According to DFT (r2SCAN), Ce₂Ni₂Zn (001) [Immm] has an electron work function of 2.34 eV.

At the r2SCAN+rVV10 level, the (11-21) surface of ZrTi2 [P6/mmm] shows an electron work function of 3.51 eV.